First-principles data

| Crystal | Space group | Method | B_0 [GPa] |
|---|---|---|---|
| Cd2Hg2TeSe3 | P3m1 | Stillinger-Weber (force field) | 50 |